Calculated properties

| crystal | symmetry | case | functional | shortest nitrogen-ruthenium distance [angstrom] | d(N–nearest ideal Ru site) [angstrom] | N hop length [angstrom] |
|---|---|---|---|---|---|---|
| Ru | P63/mmc | N_i migration, at the highest saddle for diffusion along [001], N next to 3 Ru | DFT-r2SCAN | 1.82 | 1.56 | 2.13 |